First-principles data

crystal, system, theory, remark, intrinsic coercive field from the path's steepest slope (forward) [MV/cm], intrinsic coercive field from the path's steepest slope (backward) [MV/cm]
Ga-doped wurtzite Zn0.67Mg0.33O with Ga on 4.17% of cation sites and charge-compensating vacancies on 2.08% of cation sites, "zero external stress, single Zn29Mg16Ga2O48 SQS cell, concerted ferroelectric switching via layered hexagonal geometry", r2SCAN+rVV10, this method missed its lab check; real films switch at far lower fields, 10.2, 8.9
polar orthorhombic HfO2 (space group 29) with cation-site Gd at 6.25% and compensating O vacancies on 1.56% of the O sublattice, "(001) film, -3% biaxial strain, Hf30Gd2O63 SQS cell, homogeneous polarization switching with polar and spacer layers interchanged", r2SCAN+rVV10, this method missed its lab check; real films switch at far lower fields, 15.8, 10.9
wurtzite AlN co-doped with In (12.5% of cation sites) and Y (12.5% of cation sites), "zero external stress, single Al36In6Y6N48 SQS cell, concerted ferroelectric switching via layered hexagonal geometry", r2SCAN+rVV10, this method missed its lab check; real films switch at far lower fields, 29.3, 29.1
polar Pca2₁ phase of ZrO2 with 12.5 cat.% La and 6.25 cat.% W, "zero stress, single Zr26La4W2O64 SQS, homogeneous polarization switching via Pbcm, O ions crossing the cation planes", r2SCAN+rVV10, this method missed its lab check; real films switch at far lower fields, 14.6, 17.5
polar orthorhombic HfO2 (space group 29) with cation-site Y at 6.25% and compensating O vacancies on 1.56% of the O sublattice, "(001) epitaxial film, biaxial strain of +3%, alloy modelled by one Hf30Y2O63 SQS, spatially uniform switching by oxygen transit through the metal planes, via Pbcm", DFT (LDA), the same calculation in r2SCAN+rVV10 missed its lab check; real films switch at far lower fields, 16.9, 16.1
wurtzite GaN co-doped with Mg (25% of cation sites) and Sn (25% of cation sites), "zero external stress, single Ga24Mg12Sn12N48 SQS cell, concerted ferroelectric switching via layered hexagonal geometry", DFT (PBEsol), the same calculation in r2SCAN+rVV10 missed its lab check; real films switch at far lower fields, 27.4, 26.2
"Y- and F-doped o-Hf0.5Zr0.5O2 (Pca2₁), Y on 12.5% of cation sites and F on 6.25% of anion sites", "σ = 0, one Hf14Zr14Y4O60F4 SQS supercell, coherent polarization reversal with polar/spacer layer exchange", DFT (r2SCAN), the same calculation in r2SCAN+rVV10 missed its lab check; real films switch at far lower fields, 11.5, 3.8
polar Pca2₁ phase of Hf0.5Zr0.5O2 with 9.38 cat.% Sc and 9.38 cat.% V, "zero stress, single Hf13Zr13Sc3V3O64 SQS, homogeneous polarization switching via Pbcm, O ions crossing the cation planes", DFT (r2SCAN), the same calculation in r2SCAN+rVV10 missed its lab check; real films switch at far lower fields, 14.9, 10.6
wurtzite AlN with Fe on 8.33% of the cation sites, "stress-free, one quasi-random Al44Fe4N48 cell, uniform polarization reversal through the layered hexagonal structure", r2SCAN+rVV10, this method missed its lab check; an electronic state is unsure; real films switch at far lower fields, 30.5, 30.5
polar orthorhombic Hf0.5Zr0.5O2 doped with 3.12% Mg (cation-site basis) with both compensating (1.56%) and uncompensated (1.56%) vacancies on the O sites, "σ = 0, one Zr16Hf15MgO62 SQS supercell, coherent polarization reversal with polar/spacer layer exchange", DFT (LDA), the same calculation in r2SCAN+rVV10 missed its lab check; real films switch at far lower fields, 9.4, 8.6
Ti-alloyed polar Pca2₁ HfO2 with Ti on 6.25% of cation sites, "(001) film, +1% biaxial strain, Hf30Ti2O64 SQS cell, homogeneous polarization switching with polar and spacer layers interchanged", DFT (r2SCAN), the same calculation in r2SCAN+rVV10 missed its lab check; real films switch at far lower fields, 27.1, 26.1
polar orthorhombic HfO2 (space group 29) with cation-site Sc at 6.25% and compensating O vacancies on 1.56% of the O sublattice, "(111) thin film, in-plane biaxial strain -2%, one Hf30Sc2O63 quasirandom supercell, homogeneous ferroelectric switching with the path passing through the tetragonal polymorph", DFT (PBEsol), "the same calculation in r2SCAN+rVV10 missed its lab check; the tetragonal structure is no minimum here, so the path may pass by others; real films switch at far lower fields", 13.4, 11.4